Calculations on an O atom (bonded to 1 Ga and 3 Zn at 1.92 to 2.01 Å) in non-crystalline Ga-Zn oxide of metal composition Ga:Zn = 1:2 (melt-quench model no. 7, without defects) with r2SCAN with semicore states (remark: such values missed their lab check; a learned potential made the glass) yield a C_Q (e²qQ/h) of ¹⁷O of 1.94 MHz.
Calculations on a Hf atom (bonded to 6 O at 1.95 to 2.32 Å; 2.7 Å from the defect's centre; 1.3 Å into the orthorhombic Hf0.5Zr0.5O2 from the interface) at an O vacancy (charge +2; 3.0 Å into the orthorhombic Hf0.5Zr0.5O2 from the interface) in a stack of orthorhombic Hf0.5Zr0.5O2(100) on amorphous SiO2 with r2SCAN ΔSCF on HSE06 geometries (remark: atoms' shifts narrowly missed their lab check; one small model of the interface; the alloy is an ordered stand-in; the frozen core made Hf's shifts 21% too large in test molecules) yield a Hf 4f core-level shift vs. the average line in pristine orthorhombic Hf0.5Zr0.5O2 of 0.18 eV.